| crystal | system | functional | remark | result |
|---|---|---|---|---|
| monoclinic HfO2(001) hydroxylated to 7.6 bridged OH groups/nm² | surface O atom (bonded to 2 Hf, and to B of the adsorbate; 0.1 Å below the adsorbate-free surface's top heavy atom) beside intact adsorbed BCl3, coverage 0.95 × 10¹⁴ cm⁻² | PBEsol ΔSCF on r²SCAN+rVV10 geometries | its lab check passed, but had no case like this | core-level O 1s binding energy (from the vacuum level of the adsorbate-free surface, calibrated to one measured line) 536.43 eV; core-level O 1s binding-energy shift (relative to the substrate's own line) 1.03 eV |
| (101) face of alpha-cristobalite SiO2 carrying 4.9 hydroxyls per square nanometre as single silanols | O atom (in C12H29O4Zr; bonded to H, C and Zr; donating an H bond to O) of reacted Zr(OiPr)4 (turned into C12H29O4Zr (with H from the slab, on O)), coverage 0.61 × 10¹⁴ cm⁻² | HSE06 ΔSCF on r²SCAN+rVV10 geometries | its lab check passed, but had no case like this; other products may be lower | core-level O 1s binding energy (from the vacuum level of the adsorbate-free surface, calibrated to one measured line) 538.39 eV; core-level O 1s binding-energy shift (relative to the substrate's own line) 0.43 eV |
| hydroxylated wurtzite ZnO(0001), with 5.6 bridging OH per nm² | surface O atom (bonded to H and Zn, and to Ti of the adsorbate; 0.7 Å above the adsorbate-free surface's top heavy atom) beside the adsorbed product of the step O-H* + Ti(OiPr)4 → O-Ti(OiPr)3* + iPrOH, coverage 0.92 per nm² | HSE06 ΔSCF on r²SCAN+rVV10 geometries | its lab check passed, but had no case like this; the slab has an unscreened polarization field; the slab's own field lowers the top's lines by roughly 0.2 eV against the substrate's; the product may have lower forms | core-level O 1s binding energy (from the vacuum level of the adsorbate-free surface, calibrated to one measured line) 533.95 eV; core-level O 1s binding-energy shift (relative to the substrate's own line) 0.84 eV |
| pristine GaN(10-10) | O atom (bonded to C, and to Ga of the surface) of intact adsorbed acetylacetone (enol), coverage 1.01 × 10¹⁴ cm⁻² | r²SCAN ΔSCF on r²SCAN+rVV10 geometries | its lab check passed, but had no case like this; at best metastable, as a reacted form is lower | core-level O 1s binding energy (from the vacuum level of the adsorbate-free surface, calibrated to one measured line) 536.75 eV |
| OH-terminated bixbyite In2O3(111) with a bridging OH density of 3.4 nm⁻² | O atom (in C2H6InO3; bonded to C and O) of the adsorbed product of the step O-InMe2* + O3 → O-InMe(CH2-OOOH)* (earlier: InMe3 binds at O-H and loses Me as CH4), coverage 0.56 × 10¹⁴ cm⁻² | PBEsol ΔSCF on r²SCAN+rVV10 geometries | its lab check passed, but had no case like this; the product may have lower forms; less sure, as electrons probably drifted into a level that the hole pulls down | core-level O 1s binding energy (from the vacuum level of the adsorbate-free surface, calibrated to one measured line) 537.80 eV; core-level O 1s binding-energy shift (relative to the substrate's own line) 3.75 eV |
| Si(100)-(2×1), with one OH and one H on each dimer, and every OH on the same side of the row | surface O atom (bonded to Si, and to Hf of the adsorbate; 0.2 Å above the adsorbate-free surface's top heavy atom) beside reacted Hf(NEt2)4 (turned into C16H41HfN4 (with H from the slab, on O)), coverage 0.42 per nm² | r²SCAN ΔSCF on r²SCAN+rVV10 geometries | its lab check passed, but had no case like this; the surface is metastable, as it has a lower form; other products may be lower | core-level O 1s binding energy (from the vacuum level of the adsorbate-free surface, calibrated to one measured line) 534.59 eV |
| monoclinic ZrO2(-111) hydroxylated to 4.5 bridged OH groups/nm² | surface O atom (bonded to 2 Zr, and to Zr of the adsorbate; 0.3 Å below the adsorbate-free surface's top heavy atom) beside the adsorbed product of the step O-H* + O-Zr(C5H5)(NMe2)2* → (O)2Zr(C5H5)(NMe2)* + HNMe2 (earlier: ZrCp(NMe2)3 binds at O-H and loses NMe2 as HNMe2), coverage 0.75 × 10¹⁴ cm⁻² | r²SCAN ΔSCF on r²SCAN+rVV10 geometries | its lab check passed, but had no case like this; the product may have lower forms | core-level O 1s binding energy (from the vacuum level of the adsorbate-free surface, calibrated to one measured line) 534.51 eV; core-level O 1s binding-energy shift (relative to the substrate's own line) -0.15 eV; initial-state part of the O 1s shift (relative to the substrate's own line) -0.13 eV; final-state (screening) part of the O 1s shift (relative to the substrate's own line) -0.02 eV |
| bare Rh(111) surface | O atom (in Cl3MoO; bonded to Mo) of the adsorbed product of the step MoOCl4 → MoOCl3* + Cl*, coverage 1.01 × 10¹⁴ cm⁻² | PBEsol ΔSCF on r²SCAN+rVV10 geometries | its lab check passed, but had no case like this; the product may have lower forms | core-level O 1s binding energy (from the Fermi level, calibrated to one measured line) 529.98 eV |
| monoclinic HfO2(010) between TiN(001) electrodes | added O atom (bonded to 6 Ti at 2.18 to 2.21 Å; 4.2 Å into the electrode from the electrode's outer plane) at O on N's site (4.2 Å into the electrode from the electrode's outer plane) in a stack | LAK ΔSCF on r²SCAN geometries | atoms' shifts narrowly missed their lab check; one small model of the interface; the stack has a lower, rebuilt form | core-level O 1s binding energy (from the Fermi level, calibrated to one measured line) 531.34 eV |
| bare Pt(111) surface | O atom (bonded to C, and to Pt of the surface) of intact adsorbed acetic acid, coverage 0.94 × 10¹⁴ cm⁻² | r²SCAN ΔSCF on r²SCAN+rVV10 geometries | - | core-level O 1s binding energy (from the Fermi level, calibrated to one measured line) 531.84 eV |
| OH/H-terminated Ge(100)-(2×1) (one of each per dimer, all OH on the same side of the dimer row) | surface O atom (bonded to H, and to Si of the adsorbate; donating an H bond to O; 0.2 Å above the adsorbate-free surface's top heavy atom) beside reacted SiH2Cl2 (split into Cl2H2OSi (with OH from the slab, with no bond to the surface) and H (on Ge)), coverage 0.78 × 10¹⁴ cm⁻² | HSE06 ΔSCF on r²SCAN+rVV10 geometries | its lab check passed, but had no case like this; other products may be lower | core-level O 1s binding energy (from the vacuum level of the adsorbate-free surface, calibrated to one measured line) 536.88 eV |
| non-crystalline Si3N4 with 4.3 F and 4.3 NH terminations per nm² | O atom (bonded to H and C, and to Si of the surface; donating an H bond to N) of intact adsorbed EtOH, coverage 0.86 × 10¹⁴ cm⁻² | HSE06 ΔSCF on r²SCAN+rVV10 geometries | its lab check passed, but had no case like this; one small patch, and a learned potential made the glass; the surface is metastable, as it has a lower form | core-level O 1s binding energy (from the vacuum level of the adsorbate-free surface, calibrated to one measured line) 538.72 eV |